amorphous InGaZnO$_{4}$ with a surface OH density of 6.9 nm⁻², F atom (in F4Mo; bonded to Mo; accepting an H bond from O; one of 2 alike) of the adsorbed product of the step O-H* + O-MoF5* → (O)2MoF4* + HF (earlier: MoF6 binds at O-H and loses F as HF), surface concentration Γ = 0.86 nm⁻²
functional: r2SCAN ΔSCF on r2SCAN+rVV10 geometries
remark: not checked against measurements; one small patch, and a learned potential made the glass; the surface is metastable, as it has a lower form; the product may have lower forms
initial-state part of the F 1s shift (relative to F bonded to Mo in gaseous MoF6): -2.67 eV